First-principles data

Within r2SCAN+D3(BJ), C4H4GaI3N2 (space group P-1) is found to have an effective mass of electrons of 5.00 m₀.

Within r²SCAN, the calcium indium barium chloride CaIn2BaCl6 (space group R3) is found to have an effective mass of electrons of 0.91 m₀.

Within HSE06, the lanthanum tantalum niobium oxide La2TaNbO8 (space group C2) (+0.8% biaxial strain in the (100) plane) (remark: doubtful) is found to have an effective mass of electrons of 1.14 m₀.

GeSe2 (space group P41212) was studied in PBEsol, where its effective mass of electrons equals 0.56 m₀.

Within BLYP, Na2TlAsO4 (space group I-42m) (on the lattice of Na2TlPO4) is found to have an effective mass of electrons of 0.70 m₀.

Within TASK, Ga2STe2 (space group Imm2) (+0.75% biaxial strain in the (100) plane) is found to have an effective mass of electrons of 0.35 m₀.

In5Ga2P5As2 (space group Imm2) was studied in r²SCAN, where its effective mass of electrons equals 0.07 m₀.

Within r²SCAN, the zinc nitride ZnN6 (space group C2) (at 2 GPa) (remark: doubtful) is found to have an effective mass of electrons of 1.17 m₀.

Within HSE06, CsBrF2 (space group R-3m) is found to have an effective mass of electrons of 0.99 m₀.

NaBrF (space group I4/mmm) (on the lattice of NaClF) was studied in LDA, where its effective mass of electrons equals 0.60 m₀.

Within LDA, Na4SO5 (space group I4) is found to have an effective mass of electrons of 0.50 m₀.

Within r2SCAN+D3(BJ), Sc2SSeTe (space group Pm) is found to have an effective mass of electrons of 0.44 m₀.

LiGaSe2 (space group P-4m2) was studied in r²SCAN, where its effective mass of electrons equals 0.19 m₀.

Within r²SCAN, LiLa2O3H (space group Immm) (+3% shear strain between [100] and [010]) is found to have an effective mass of electrons of 0.67 m₀.

cadmium metastannate (space group R-3c) was studied in TASK, where its effective mass of electrons equals 0.22 m₀.

H2CdF4 (space group C2/m) was studied in HSE06, where its effective mass of electrons equals 0.51 m₀.